Within DFT-HSE06, Ni<sub>4</sub>ZnO<sub>5</sub>(100) in C2/m, No. 12 (thickness t = 4.3 Å) (remark: not the ground state) is found to have a magnetic moment of 0.40 μB per atom.

A thin (001)-oriented layer of CeTeCl (approx. thickness 8 Å, O instead of the outermost Te) was studied in DFT-HSE06, where its magnetic moment equals 0.33 μB per atom.

A neutral interstitial O atom in Ba<sub>3</sub>InS<sub>4</sub>Cl in I4/mcm, No. 140 (36 atoms/cell) was studied in DFT-HSE06, where its theoretical widest gap near the Fermi level equals 3.914 eV and its theoretical gap between filled and empty levels equals 3.914 eV.

Within DFT-HSE06, a thin (100)-oriented layer of SrCa<sub>2</sub>Zn<sub>2</sub> (~9 Å thick, indexed on the ordered crystal's axes) is found to have a work function of 2.84 eV.

Within rVV10, an isolated sheet of W<sub>3</sub>Mo<sub>2</sub>S<sub>7</sub>Se<sub>3</sub> in Cm, No. 8 (2-layer) is found to have an electron effective mass of 0.47 electron masses.

Within EV93, CaAg<sub>2</sub>SnS<sub>4</sub> in I-42m, No. 121 is found to have a theoretical widest gap near the Fermi level of 1.577 eV and a theoretical gap between filled and empty levels of 1.577 eV.

A Nb atom occupying a Mo lattice site in TaMoAs<sub>2</sub> in P-3m1, No. 164 (1 out of 9) was studied in DFT-PBEsol, where its substitution energy equals -0.97 eV.

TaNbSi in Fmmm, No. 69 was studied in DFT-PBEsol (remark: without LO-TO splitting), where its highest zone-center phonon equals 429 cm⁻¹.

Within DFT-r2SCAN, the (11-20) surface of zinc selenide (ZnSe) in R3m, No. 160 (thickness t = 10.0 Å) is found to have an ionization energy of 6.01 eV. Experiment gives ZnSe (F-43m) an ionisation energy of 6.76 eV.

Within DFT-PBEsol, Sr<sub>2</sub>Au<sub>3</sub>Ag in Cm, No. 8 (remark: without LO-TO splitting) is found to have a highest zone-center phonon of 144 cm⁻¹.

Within PET-MAD-S 1.6 (machine-learned potential), a Zr atom occupying a Hf lattice site in Hf<sub>2</sub>TaRu in P4/mmm, No. 123 (1 out of 16) is found to have a substitution energy of 0.17 eV.

Within DFT-r2SCAN, a neutral vacancy on the Ta sublattice (site 1 of 3) in Ti<sub>5</sub>Ta<sub>3</sub>C<sub>4</sub> in Cm, No. 8 (relative to the pure elements, supercell of 24 atoms) is found to have a formation energy of 4.12 eV.